First-principles data

Diffusion of interstitial Si in N2TaTi (I41/amd) (alloy with an ordered atomic arrangement) was studied in PBEsol on r²SCAN geometries (remark: not checked against measurements; sensitive to the numerical settings), where its activation energy for migration in the [100] direction equals 1.14 eV, its migration energy for three-dimensional diffusion equals 1.62 eV, its dissolution energy of Si at the rate-limiting saddle point (reference: bulk silicon) equals 9.63 eV and its interstitial migration energy E_m along a path that never takes a substitutional site equals 1.14 eV.